1. amorphous InGaZnO_x (In/Ga/Zn molar ratio 1/3/6), Zn atom (bonded to 4 O at 1.85 to 2.13 Å), quenched, defect-free, sample ID 3: LAK on r2SCAN geometries (remark: such values missed their lab check; a learned potential made the glass; the sign means little, as η is near 1) ⁶⁷Zn NQCC (C_Q) 30.5 MHz
2. amorphous In-Zn-O with In:Zn = 1:1, Zn atom (bonded to 4 O; 2.71 Å from the defect) at interstitial H (charge +1; as a hydroxyl; nearest metals Zn at 2.5 Å, Zn at 2.6 Å, Zn at 2.6 Å, Zn at 2.7 Å and Zn at 2.7 Å): HSE06 on r2SCAN geometries (remark: such values missed their lab check; a learned potential made the glass; the structure isn't a minimum in HSE06; includes a lasting rearrangement of the glass) ⁶⁷Zn NQCC (C_Q) 21.3 MHz